Calculated properties

Ti3NiZnMgO9 [#143] by r²SCAN+U -> crystallographic density Dx 4.71 g/cm^3, decomposition energy ΔEd (compound minus competing phases) 12 meV per atom
B27 CuY by r2SCAN -> crystallographic density Dx 5.89 g/cm^3, decomposition energy ΔEd (compound minus competing phases) -39 meV per atom, energy of cohesion 4.25 eV atom⁻¹, density of states at the Fermi energy 0.63 per eV per atom
SnBaNa [#62] by r²SCAN+rVV10 -> crystallographic density Dx 4.28 g/cm^3, decomposition energy ΔEd (compound minus competing phases) 95 meV per atom, energy of cohesion 2.76 eV atom⁻¹, density of states at the Fermi energy 0.78 per eV per atom
ZnV2O6 [Pbcn] by r²SCAN+rVV10 -> crystallographic density Dx 4.90 g/cm^3, decomposition energy ΔEd (compound minus competing phases) -19 meV per atom, energy of cohesion 5.56 eV atom⁻¹ [lab value: ZnV2O6 (C2): density 4350 kg/m³]
Al2CaSb2O7 [#155] by r²SCAN+rVV10 -> crystallographic density Dx 4.16 g/cm^3, decomposition energy ΔEd (compound minus competing phases) 78 meV per atom, energy of cohesion 5.48 eV atom⁻¹
Hf2NiN2 [#164] by r2SCAN -> crystallographic density Dx 10.33 g/cm^3, decomposition energy ΔEd (compound minus competing phases) 532 meV per atom, energy of cohesion 6.42 eV atom⁻¹, density of states at the Fermi energy 0.32 per eV per atom
CrBiO3 [#62] by r²SCAN+U+rVV10 -> crystallographic density Dx 8.88 g/cm^3, decomposition energy ΔEd (compound minus competing phases) 1 meV per atom [lab value: CrBiO3 (perovskite, C2/c): density 8.715 g/cm³ (from unit-cell volume)]
CdNa2S2 [#72] by r²SCAN+rVV10 -> crystallographic density Dx 3.22 g/cm^3, decomposition energy ΔEd (compound minus competing phases) 48 meV per atom, energy of cohesion 3.01 eV atom⁻¹
YC2O6 [#15] by r2SCAN -> crystallographic density Dx 3.52 g/cm^3, decomposition energy ΔEd (compound minus competing phases) 126 meV per atom, energy of cohesion 6.04 eV atom⁻¹, density of states at the Fermi energy 0.32 per eV per atom
cubic TiSrO3 by r2SCAN -> crystallographic density Dx 5.11 g/cm^3, decomposition energy ΔEd (compound minus competing phases) -46 meV per atom, energy of cohesion 6.45 eV atom⁻¹ [lab value: density 5.13 g/cm³ (isometric, single crystal)]
ZnLiN [#216] by r2SCAN -> crystallographic density Dx 4.98 g/cm^3, decomposition energy ΔEd (compound minus competing phases) -96 meV per atom, energy of cohesion 3.00 eV atom⁻¹ [lab value: density 4.61 g/cm³ (antifluorite type)]
SrGa2S4 [Cccm] by r²SCAN+rVV10 -> crystallographic density Dx 3.61 g/cm^3, decomposition energy ΔEd (compound minus competing phases) 14 meV per atom, energy of cohesion 4.27 eV atom⁻¹
SnPt2Sb2Te [#4] by r2SCAN -> crystallographic density Dx 10.48 g/cm^3, decomposition energy ΔEd (compound minus competing phases) 90 meV per atom, energy of cohesion 4.12 eV atom⁻¹, density of states at the Fermi energy 0.30 per eV per atom
LaKSiO4 [#14], no spin by r2SCAN -> crystallographic density Dx 4.61 g/cm^3, energy of cohesion 6.17 eV atom⁻¹
NiNbSi [#62] by r2SCAN -> crystallographic density Dx 7.43 g/cm^3, decomposition energy ΔEd (compound minus competing phases) -47 meV per atom, energy of cohesion 6.01 eV atom⁻¹, density of states at the Fermi energy 0.61 per eV per atom
Ca11MgO12F12 [#1] by r2SCAN -> crystallographic density Dx 3.19 g/cm^3, decomposition energy ΔEd (compound minus competing phases) 44 meV per atom, energy of cohesion 5.07 eV atom⁻¹